Sc₆RuP₂ in P6̄2m, (101̄0) surface, d_slab = 6.2 Å | HSE06 | density of states within about 0.2 eV of the Fermi level 0.753 states/eV per atom
BaMnFeAs₂ in I4̄m2, (100) surface, d_slab = 7.9 Å | WC | density of states within about 0.2 eV of the Fermi level 0.967 states/eV per atom | largest spin moment on one atom 3.724 μB
AgIn₃ in P6̄m2, (112̄0) surface, d_slab = 4.8 Å | r2SCAN | density of states within about 0.2 eV of the Fermi level 0.464 states/eV per atom
Hf₂Ta₂C₃ in R3m, (112̄0) surface, d_slab = 6.4 Å | PBEsol | density of states within about 0.2 eV of the Fermi level 0.585 states/eV per atom
Hf₅RuRh₄ in P4/mmm | GAM | density of states within about 0.2 eV of the Fermi level 0.764 states/eV per atom
FePt₂Au in P4/mmm, (110) surface, d_slab = 5.9 Å | PBEsol | density of states within about 0.2 eV of the Fermi level 0.862 states/eV per atom | spin polarisation near the Fermi level -40.38 % | largest spin moment on one atom 3.184 μB
ScVB₄ in P6/mmm, (112̄0) surface, d_slab = 9.1 Å | PBEsol | density of states within about 0.2 eV of the Fermi level 0.308 states/eV per atom
La₃ZnIn₂ in P4/mmm, (110) surface, d_slab = 5.3 Å | r2SCAN+SOC (remark: doubtful) | density of states within about 0.2 eV of the Fermi level 0.918 states/eV per atom
BaPdZnAl in R3m, (11-20) surface, 4.4 Å film | r2SCAN+SOC | density of states within about 0.2 eV of the Fermi level 0.720 states/eV per atom
Ta₅Mo₄Pt in P4/mmm | PBEsol | density of states within about 0.2 eV of the Fermi level 0.753 states/eV per atom
TaV₂Ru in F4̄3m | PBEsol | density of states within about 0.2 eV of the Fermi level 0.627 states/eV per atom | mean Fermi velocity 4.462 10⁵ m/s | shear modulus (Hill average) 92.87 GPa | Young's modulus (Hill average) 247.0 GPa | elastic constant C11 415.8 GPa | elastic constant C12 155.1 GPa
HfTi₂C₂N in I4mm | r2SCAN+SOC | density of states within about 0.2 eV of the Fermi level 0.244 states/eV per atom
Ti₄IrCu, (110) thin film, approximately 8 Å thick, with Au on the outermost Cu sites | PBEsol | density of states within about 0.2 eV of the Fermi level 1.120 states/eV per atom | spin polarisation near the Fermi level 17.73 % | largest spin moment on one atom 0.420 μB
FeRhNi₂ in I4/mmm, (100) surface, d_slab = 8.9 Å | r2SCAN | density of states within about 0.2 eV of the Fermi level 0.668 states/eV per atom | spin polarisation near the Fermi level -59.12 % | largest spin moment on one atom 3.369 μB
InSn₃ in I4/mmm, (100) surface, d_slab = 4.7 Å | HISS (remark: doubtful) | density of states within about 0.2 eV of the Fermi level 0.369 states/eV per atom
CoCu₈ in I4/mmm, (001) surface, d_slab = 7.1 Å | PBEsol (remark: doubtful) | density of states within about 0.2 eV of the Fermi level 0.606 states/eV per atom | spin polarisation near the Fermi level -2.80 % | largest spin moment on one atom 1.737 μB